Calculated properties

Compound  System  Theory  Remark  Cell parameter a [Å]  Lattice parameter b [Å]  c-axis lattice constant [Å]  Formula-unit volume [Å3]
coherent periodic TiO2/GeO2 multilayer in the anatase structure with (100)-oriented layers  3 and 1 cation planes in turn, stress-free, space group Pmma, the ideal anatase cell's axes  r2SCAN+rVV10  not checked against measurements  3.735  3.768  9.460  33.29